Fe₃IrPt₃Ni [P2/m] by DFT-PBEsol → mean distance from the Ir site to its 12 nearest neighbours 2.697 Å